First-principles data

Within rev-vdW-DF2, ZrBr₄* → ZrBr₃* + Br* on the Al-terminated D0₂₃ ZrAl₃(110) surface is found to have a transition-state Zr–Br bond length for the bond being broken of 5.63 Å, a modulus of the imaginary harmonic frequency of the transition structure on a rigid slab of 25 cm⁻¹, a Q_ads^TS (Bader, net) of -1.44 e and an E_ZPE(TS) − E_ZPE(IS) of -0.01 eV.